Calculated properties

At the PET-MAD-S 1.6 (machine-learned potential) level, CdLaYAl (F-43m) (on the lattice of MgLaYAl) (remark: without LO-TO splitting) shows a highest Γ-point phonon frequency of 185 cm-1.